CHOH on EtCp-precovered Ru(10-15) (1.8 EtCp/nm²), slab cell with a surface area of 1.69 nm²
functional: RPBE//rev-vdW-DF2
remark: the same calculation in rev-vdW-DF2 missed its lab check on clean surfaces
formation energy w.r.t. CH4(g) + H2O(g) + H2(g): 1.58 eV

COOH adsorbed on the Rh(211) surface with 1.7 preadsorbed Cp ligands per nm², slab cell with a surface area of 1.78 nm²
functional: r2SCAN+rVV10//rev-vdW-DF2
remark: the same calculation in rev-vdW-DF2 missed its lab check on clean surfaces; the search may have missed a lower arrangement of the layer; the slab's lower magnetic state isn't used
formation energy w.r.t. H2O(g) + CH4(g) + H2(g): 0.95 eV

SiH2Cl/iPr-dad-covered CoSi2(111) (Si-terminated, 0.7 iPr-dad/nm²), 1.49 nm² cell, iPr-dad: 1,4-diisopropyl-1,4-diazabutadiene
functional: r2SCAN+rVV10//rev-vdW-DF2
remark: the same calculation in rev-vdW-DF2 missed its lab check on clean surfaces
formation energy w.r.t. SiH4(g) + HCl(g) + H2(g): -2.08 eV

CH2OH on EtCp-precovered Ir(111) (1.9 EtCp/nm²), slab cell with a surface area of 1.61 nm²
functional: RPBE//rev-vdW-DF2
remark: the same calculation in rev-vdW-DF2 missed its lab check on clean surfaces
formation energy w.r.t. CH4(g) + H2O(g) + H2(g): 1.69 eV

near-interface Si vacancy at nitrided SiO2 on the polar faces of 4H-SiC, 6.4 Å into the 4H-SiC from interface 2, the C face, (000-1), of 4H-SiC against nitrided SiO2, at a site bonded to 4 C, Fermi level at the VBM of 4H-SiC, against Si
functional: r2SCAN
remark: one site in one model; the defect moves or rebonds away from this site; not checked against measurements
defect formation energy in charge state +2: 4.79 eV
defect formation energy in charge state +1: 5.74 eV
defect formation energy in charge state 0: 7.39 eV